HISS gives O_i near the o-Hf$_{0.5}$Zr$_{0.5}$O$_2$(100)/a-SiO$_2$ interface (3.0 Å into the orthorhombic Hf0.5Zr0.5O2 from interface 2, bonded to 1 Hf + 2 Zr at charge +1, bonded to 1 Hf + 2 Zr at charge -2) (remark: one site in one model; shallow levels aren't counted; includes a wider rearrangement of the stack; the defect moves or rebonds away from this site; its depth differs with its charge) a preferred charge state with E$_F$ at the top of the valence band of orthorhombic Hf$_{0.5}$Zr$_{0.5}$O$_2$ of 1 e and a stable charge state with the Fermi level at the CBM of orthorhombic Hf$_{0.5}$Zr$_{0.5}$O$_2$ of -2 e.